DFT results

Within BEEF-vdW on rescaled rev-vdW-DF2 geometries, F in place of one Si atom 0.3 Å below the Si-terminated C49-TiSi2(021) surface (axes a < c < b, F relaxes off the site) (remark: the same calculation in rev-vdW-DF2 missed its lab check on pure metals; the real surface would probably be partly covered by its own adatoms) is found to have a substitution energy (F taken from gaseous HF minus ½ H2, Si returned to solid Si) of -0.98 eV and a segregation energy (from the like site 5.1 Å deep, negative if this site is favored) of -3.23 eV.

Within r²SCAN+rVV10 on rescaled rev-vdW-DF2 geometries, the Mo(111) slab with a single Cu-for-Mo substitution at 5.2 Å depth (remark: the same calculation in rev-vdW-DF2 missed its lab check on pure metals; run without spin, though it may be magnetic) is found to have a substitution energy (Cu taken from solid Cu, Mo returned to solid Mo) of 1.48 eV.